Simulation summary

Q: What does r2SCAN meta-GGA give for Hf2Au3Ag in P4mm?
A: The N(E) within ~0.2 eV of EF is 0.489 states/eV per atom, the c11 is 167.7 GPa, the c12 is 169.8 GPa, the c13 is 119.7 GPa, the c33 is 279.2 GPa and the c44 is 57.80 GPa.

Task: estimate the PBEsol+SOC result for InV3 in Pm-3n.
Answer: N(E) within ~0.2 eV of EF 1.938 states/eV per atom, largest local magnetic moment (spin contribution) 0.195 μ_B and highest atom-resolved orbital moment mL in absolute value 0.004 μ_B

Task: estimate the vdW-DF3-opt1 result for In2Ru in P4/mmm.
Answer: N(E) within ~0.2 eV of EF 0.445 states/eV per atom and mean magnitude of the group velocity on the Fermi surface 7.465 10⁵ m/s

Task: estimate the DFT-LDA result for Cr3Nb in Immm.
Answer: N(E) within ~0.2 eV of EF 0.635 states/eV per atom and mean magnitude of the group velocity on the Fermi surface 4.994 10⁵ m/s

Q: What does MS-B86bl give for BaPtZnIn in R3m?
A: The N(E) within ~0.2 eV of EF is 0.468 states/eV per atom and the mean magnitude of the group velocity on the Fermi surface is 4.961 10⁵ m/s.

Task: estimate the GGA-PBEsol result for T′-lanthanum copper oxide in I4/mmm ((100) biaxial strain, ε = -0.75%).
Answer: N(E) within ~0.2 eV of EF 0.143 states/eV per atom, total energy per atom referenced to zero strain 1.001 meV atom⁻¹ and mean biaxial stress (tension positive) -1.571 GPa

Q: What does rVV10 give for Pd3TeS3Se2 in P3m1 (constrained to the Pt3TeS3Se2 lattice)?
A: The N(E) within ~0.2 eV of EF is 0.419 states/eV per atom.

Q: What does r²SCAN+rVV10 give for Cu4Ni in I4/m ((001) biaxial strain, ε = -1.2%)?
A: The N(E) within ~0.2 eV of EF is 0.403 states/eV per atom, the total energy per atom referenced to zero strain is 1.684 meV atom⁻¹ and the mean biaxial stress (tension positive) is -2.140 GPa.

Task: estimate the WC result for Hg3Pt2Sr in P6/mmm.
Answer: N(E) within ~0.2 eV of EF 0.410 states/eV per atom

Task: estimate the r2SCAN meta-GGA result for GaBiSeTe2 in R-3m.
Answer: N(E) within ~0.2 eV of EF 0.043 states/eV per atom

Q: What does SCAN+rVV10 give for Pt2Pd in I4/mmm?
A: The N(E) within ~0.2 eV of EF is 1.699 states/eV per atom and the mean magnitude of the group velocity on the Fermi surface is 3.698 10⁵ m/s.

Task: estimate the HSE06 hybrid DFT result for SbGa2NAs2 in Imm2.
Answer: N(E) within ~0.2 eV of EF 0.256 states/eV per atom